We ran DFT-PBE on S substituting for Cl in RbVCl3 (P63/mmc) (16.7% S) and found that its lattice parameter a is 7.163 angstrom, its lattice parameter c is 6.002 angstrom, its average distance from the impurity site to the 2 nearest atoms is 2.341 angstrom and its relative change in mean atomic volume is -2.598 %.
We ran DFT-PBEsol on a neutral C vacancy in anti-CdI2-type CTa<sub>2</sub> (periodic cell with 27 atoms) and found that its average outward displacement of the defect's nearest neighbors is 0.034 angstrom and its largest atomic shift in the host crystal is 0.036 angstrom.
We ran DFT-PBEsol on Mg substituting for Si in Si4Ge3C (P-43m) (1 in 16) and found that its DOS near E<sub>F</sub> (about ±0.4 eV) is 0.211 states/eV per atom.
When a Nb atom occupying a W lattice site (site 4 of 4) in trigonal ordered WS<sub>1.25</sub>Te<sub>0.75</sub> (No. 156) (site fraction 1/12) is calculated with DFT-PBE (remark: doubtful: it includes the strain energy of another functional's geometry), the ΔE<sub>sub</sub> is -1.31 eV.